Computed values

Q: What does r²SCAN+rVV10 give for RbNa(NH2)2 (Pnma)?
A: The phonon free energy at 50 K is 168 meV/atom, the phonon free energy at 100 K is 165 meV/atom, the phonon free energy at 200 K is 154 meV/atom, the phonon free energy at 298 K is 137 meV/atom, the phonon free energy at 600 K is 54 meV/atom and the phonon free energy at 1000 K is -101 meV/atom.

Q: What does r²SCAN+rVV10 give for K₂MnTe₂ (Ibam)?
A: The phonon free energy at 50 K is 18 meV/atom, the phonon free energy at 100 K is 11 meV/atom, the phonon free energy at 200 K is -19 meV/atom, the phonon free energy at 298 K is -60 meV/atom, the phonon free energy at 600 K is -230 meV/atom and the phonon free energy at 1000 K is -516 meV/atom.

Task: estimate the DFT-r2SCAN result for GaGe₂NaO₆ pyroxene.
Answer: phonon free energy at 50 K 72 meV/atom, phonon free energy at 100 K 71 meV/atom, phonon free energy at 200 K 62 meV/atom, phonon free energy at 298 K 47 meV/atom, phonon free energy at 600 K -36 meV/atom and phonon free energy at 1000 K -201 meV/atom

Q: What does DFT-r2SCAN give for Ag₃S₄Sb (Pmn2₁)?
A: The phonon free energy at 50 K is 27 meV/atom, the phonon free energy at 100 K is 20 meV/atom, the phonon free energy at 200 K is -6 meV/atom, the phonon free energy at 298 K is -43 meV/atom, the phonon free energy at 600 K is -199 meV/atom and the phonon free energy at 1000 K is -466 meV/atom.